Compound & Symmetry & Case & Theory & Remark & Result \\
\hline
tetragonal PtPd3 & I4/mmm, No. 139 & point defect C_i^{×}, 32-atom host supercell & HSE06 & - & DOS near EF (about ±0.4 eV) 1.062 states/eV per atom \\
BaSrMgTaO6 & F-43m & Zr substituting for Sr, 1 in 4 & PBEsol & - & DOS near EF (about ±0.4 eV) 0.567 states/eV per atom \\
monoclinic IrSn4 & C2/m, No. 12 & point defect V_Ir^{×}, 30-atom host supercell & r²SCAN+SOC & - & DOS near EF (about ±0.4 eV) 0.381 states/eV per atom \\
Hf5Si3 & P63/mcm & In substituting for Si, 1 in 12 & r2SCAN & - & DOS near EF (about ±0.4 eV) 0.451 states/eV per atom \\
trigonal Sc2C (discandium carbide) & P-3m1, No. 164 & - & LDA & - & DOS near EF (about ±0.4 eV) 0.868 states/eV per atom \\
hexagonal Ba2Zn2GeSi & P-6m2, No. 187 & - & PBEsol & - & DOS near EF (about ±0.4 eV) 0.427 states/eV per atom \\
rhombohedral La8As3PS4 & R-3m, No. 166 & point defect N_S (site 2 of 2), on 1 of 8 sublattice sites & r2SCAN & - & DOS near EF (about ±0.4 eV) 0.351 states/eV per atom \\
cubic AgSnBi & F-43m, No. 216 & point defect Mg_Ag, on 1 of 8 sublattice sites & HSE06 & - & DOS near EF (about ±0.4 eV) 0.292 states/eV per atom \\
Hf2TiVO8 & Imm2 & - & LDA & - & DOS near EF (about ±0.4 eV) 0.303 states/eV per atom; spin polarization ratio near the Fermi energy 90.46 %; largest local magnetic moment (spin contribution) 0.756 μB \\
tetragonal Bi2O2Te (bismuth oxytelluride) & I4/mmm, No. 139 & point defect In_Bi, on 1 of 10 sublattice sites & PBEsol & - & DOS near EF (about ±0.4 eV) 0.086 states/eV per atom \\
orthorhombic SrLa5In6 & Immm, No. 71 & point defect In_i^{×}, 24-atom host supercell & PBEsol & - & DOS near EF (about ±0.4 eV) 0.762 states/eV per atom \\
orthorhombic Mg2Ir3Zn3 & Amm2, No. 38 & point defect Ag_Ir (site 2 of 2), on 1 of 9 sublattice sites & vdW-DF & - & DOS near EF (about ±0.4 eV) 0.356 states/eV per atom \\
tetragonal Hf2TaNbC4 & I4/mmm, No. 139 & point defect N_i^{×}, 32-atom host supercell & HISS & - & DOS near EF (about ±0.4 eV) 0.207 states/eV per atom \\
Ag2Zn2Sn & P4/mbm & Au substituting for Zn, 1 in 12 & HSE06 & - & DOS near EF (about ±0.4 eV) 0.250 states/eV per atom \\
Cu4GaP10 & R3m & Ag substituting for Cu (6-fold site), 1 in 8 & r²SCAN+rVV10 & - & DOS near EF (about ±0.4 eV) 0.331 states/eV per atom \\
YAu2 & I4/mmm & - & r²SCAN+D3(BJ)+SOC & - & DOS near EF (about ±0.4 eV) 0.352 states/eV per atom \\
tetragonal USiS & P4/nmm, No. 129 & point defect V_Si^{×}, 24-atom host supercell & PBEsol+D4 & - & DOS near EF (about ±0.4 eV) 1.734 states/eV per atom; spin polarization ratio near the Fermi energy 51.03 %; total spin moment ms of the cell 13.64 μB; largest local magnetic moment (spin contribution) 1.440 μB \\
majindeite (Mg2Mo3O8) & - & point defect Mn_Mg (4-fold site), on 1 of 4 sublattice sites & PBEsol & doubtful: the cells may differ in a second way, such as a distortion that only some of them made, so their differences needn't come from the stated change & DOS near EF (about ±0.4 eV) 0.067 states/eV per atom \\
monoclinic Sc2Pt2Ga3Al & Cm, No. 8 & point defect Sc_Pt^{×} (next to 1 Al, 5 Ga and 3 Sc), 32-atom host supercell & r²SCAN+SOC & - & DOS near EF (about ±0.4 eV) 0.408 states/eV per atom \\
triclinic SrAg3Ga9 & P-1, No. 2 & - & r2SCAN & - & DOS near EF (about ±0.4 eV) 0.320 states/eV per atom \\
rhombohedral Y6RuO12 & R-3, No. 148 & point defect V_O^{×} (next to 1 Ru), 38-atom host supercell & r2SCAN & - & DOS near EF (about ±0.4 eV) 0.003 states/eV per atom; total spin moment ms of the cell 6 μB; largest local magnetic moment (spin contribution) 1.854 μB \\
orthorhombic HfW2MoSi7As & Cmmm, No. 65 & far configuration & PBEsol & - & DOS near EF (about ±0.4 eV) 0.279 states/eV per atom \\
trigonal Au3Ag7In2 & P3m1, No. 156 & - & N12 & - & DOS near EF (about ±0.4 eV) 0.318 states/eV per atom \\
α-magnesium silver antimonide & - & point defect Ge_Sb, on 1 of 8 sublattice sites & PBEsol & - & DOS near EF (about ±0.4 eV) 0.204 states/eV per atom \\